1. 2H-MoTe$_2$, Cu$_{Mo}$ defect: HSE (remark: this charge state isn't settled) nearest-neighbor Cu-Te distance (charge state -2) 2.50 angstrom, Cu displacement from the ideal lattice site, charge state -2 1.00 angstrom, nearest-neighbor Cu-Te distance (charge state -4) 2.49 angstrom, Cu displacement from the ideal lattice site, charge state -4 1.01 angstrom